Simulation summary

Compound, Case, Method, Remark, Nuclear quadrupole coupling constant C_Q of ¹⁷O [MHz], Quadrupole asymmetry parameter η
amorphous InGaZnO4 (cooled at 3 K/ps), "O atom (bonded to 1 Ga and 2 Zn; 2.90 Å from the defect) at interstitial H (charge -1; as a hydroxyl; nearest metals Ga at 2.4 Å, Zn at 2.5 Å, Zn at 2.9 Å, Zn at 2.9 Å and Ga at 3.1 Å)", DFT (r2SCAN), "such values missed their lab check; a learned potential made the glass; metals trap two of the electrons, and in HSE06 such forms are almost never as stable as charge +1", 5.18, 0.39